r2SCAN+rVV10 with HSE06 band edges run on wurtzite MgTe (space group P63mc), interstitial Mg, in the growth that favours it most finished: E_form (EF at midgap) = 0.96 eV
r2SCAN with HSE06 band edges run on orthorhombic BaZn2As2, interstitial H (H_i), in the growth environment that most promotes this defect finished: E_form (EF at midgap) = 1.55 eV
r2SCAN with HSE06 band edges run on AgCuAl2Se4 (space group I-42m), Si atom occupying an Al lattice site (Si_Al), in the growth environment that most promotes this defect finished: E_form (EF at midgap) = 0.86 eV
r2SCAN with HSE06 band edges run on kesterite copper magnesium tin selenide, interstitial H (H_i), in the growth environment that most promotes this defect (remark: further charges may be stable) finished: E_form (EF at midgap) = 1.44 eV
r2SCAN with HSE06 band edges run on CuAu-ordered GaAlN2, antisite Al on the Ga sublattice (Al_Ga), in the growth environment that most promotes this defect finished: E_form (EF at midgap) = -0.03 eV
r2SCAN with HSE06 band edges run on BaCu2SnS4 (CBTS) (space group P3_121), Mg atom occupying a Cu lattice site (Mg_Cu), in the growth environment that most promotes this defect finished: E_form (EF at midgap) = 0.63 eV
r2SCAN with HSE06 band edges run on Ba2Sn (space group Pnma), N atom occupying a Sn lattice site (N_Sn), in the growth environment that most promotes this defect finished: E_form (EF at midgap) = 1.06 eV
r2SCAN+rVV10 with HSE06 band edges run on As2Se3 (arsenic triselenide) (space group C2/m), Al atom occupying an As lattice site (Al_As), 4i site at (0.3, 0, 0.86), under the growth conditions most favorable for the defect (remark: further charges may be stable) finished: E_form (EF at midgap) = -0.03 eV
r2SCAN+rVV10 with HSE06 band edges run on zinc blende indium arsenide, P atom occupying an In lattice site (P_In), in the growth environment that most promotes this defect (remark: further charges may be stable) finished: E_form (EF at midgap) = 1.26 eV
r2SCAN+rVV10 with HSE06 band edges run on Cd3Te2Se (space group Cc), N atom occupying a Te lattice site (N_Te), under growth conditions most conducive to the defect, on the 4a site at (0.38, 0.25, 0.64) finished: E_form (EF at midgap) = 2.91 eV
r2SCAN with HSE06 band edges run on Be2GeSiP4 (space group I-4), Be vacancy, site 2c at 0 0.5 0.25, in the growth that favours it most (remark: further charges may be stable) finished: E_form (EF at midgap) = 2.48 eV
r2SCAN with HSE06 band edges run on Cu2HgGeSe2S2 (space group C2), interstitial H (H_i), in the growth environment that most promotes this defect finished: E_form (EF at midgap) = 1.28 eV